* hydroxylated alpha-Al2O3 (0001) carrying 15.3 × 10¹⁴ bridging OH/cm², band of the O-H stretch of hydrogen-bonded OH bonded to two Al (mixed with the O-H stretch of weakly hydrogen-bonded OH bonded to two Al; the highest in wavenumber of 3 such; one mode per cell) at the reacting site after the step O-H* + SiMe3Cl → O-SiMe3* + HCl, cell area 1.4 nm²: rev-vdW-DF2 (remark: such values missed their lab check in r2SCAN+rVV10; the product may have lower forms) harmonic frequency ω 3703 cm⁻¹
* gaseous WOS2, name: oxodisulfidotungsten: ωB97X-D3(BJ) harmonic wavenumber of normal mode 1 of 6 in order of increasing frequency 171 cm⁻¹, harmonic wavenumber of normal mode 2 of 6 in order of increasing frequency 218 cm⁻¹, harmonic wavenumber of normal mode 3 of 6 in order of increasing frequency 286 cm⁻¹, harmonic wavenumber of normal mode 4 of 6 in order of increasing frequency 561 cm⁻¹, harmonic wavenumber of normal mode 5 of 6 in order of increasing frequency 570 cm⁻¹, harmonic wavenumber of normal mode 6 of 6 in order of increasing frequency 1034 cm⁻¹
* monoclinic ZnGaInO4 in P2/m, #10, nearest-neighbor Zn_Ga–H_i pair, Ga and Zn ordered in rows, charge 0, Cs symmetry, local vibrational mode: the highest of 3, mainly a stretch of O-H: PBEsol at r2SCAN's lattice (remark: rough, as the stretch pulls hard on its neighbours) harmonic frequency ω 3289 cm⁻¹
* low-cristobalite SiO2(101) (NH2 coverage: 4.9 nm⁻²), band of the antisymmetric deformation of CH3 bonded to Si (6 modes per cell) at the reacting site after the step N-H* + SiMe3(NMe2) → N-SiMe3* + HNMe2, cell area 1.6 nm²: r2SCAN+rVV10 (remark: such values missed their lab check in r2SCAN+rVV10; one of several forms of this termination; the product may have lower forms) intensity-weighted mean harmonic frequency 1449 cm⁻¹, harmonic wavenumber with deuterium substituted for hydrogen 1045 cm⁻¹
* otherwise H-covered Si(001)-2×1, band of the rock of SiH3 bonded to Ge (4 modes per cell) at the reacting site after the step Si2H6(g) → SiH3* + SiH3* (at neighbouring atoms of two dimers in one row (bare Ge and bare Ge)), 2.4 nm² cell: rev-vdW-DF2 (remark: the product may have lower forms) intensity-weighted mean harmonic frequency 486 cm⁻¹
* baddeleyite-type HfO2, O_i, charge 0, at a 3-fold site of O, C1 symmetry, local vibrational mode: the only one, mainly a stretch of O-O: HSE06 at r2SCAN's lattice (remark: its lab check passed, but had no case like this) harmonic frequency ω 1008 cm⁻¹
* AlN(10-10) fully covered with Al–NH2 and N–H groups (one adsorbate per top-layer Al or N), band of the Al-N stretch of NH2 bonded to Al (mixed with the motion of the slab's own bonds; the lower in wavenumber of 2 such; 2 modes per cell) at the reacting site before the step N-H* + MoO2Cl2 → N-MoO2Cl* + HCl, cell area 0.9 nm²: rev-vdW-DF2 intensity-weighted mean harmonic frequency 692 cm⁻¹
* 4H-SiC in P63mc, Be on Si's site next to interstitial O, 4H polytype, charge -2, Cs symmetry, local vibrational mode: the highest of 5, mainly a stretch of C-O: r2SCAN meta-GGA harmonic frequency ω 1177 cm⁻¹, harmonic LVM frequency with the defect's ¹⁶O replaced by ¹⁸O 1147 cm⁻¹, harmonic frequency with ¹³C replacing one ¹²C atom 1.42 Å from the defect's O 1158 cm⁻¹